First-principles data

formula & space group & method & formation enthalpy [eV atom⁻¹] \\
\hline
CoNi$_{3}$Al$_{4}$ & P4/mmm & HSE06 & -0.70 \\